Calculated properties

amorphous Si-O-N (N/(N+O) = 0.27)
functional: r²SCAN+rVV10
remark: a learned potential made the glass
Cahill-Pohl minimum thermal conductivity at 300 K: 1.3 W/(m K)
Cahill-Pohl minimum thermal conductivity at high temperature: 1.6 W/(m K)
longitudinal speed of sound: 7.32 km/s
transverse speed of sound: 4.26 km/s

amorphous Ta–Zr–N (61 at.% Ta, 26 at.% Zr and 13 at.% N)
functional: DFT (r2SCAN)
remark: a learned potential made the glass; some cells are partly ordered
density: 12.5 g/cm³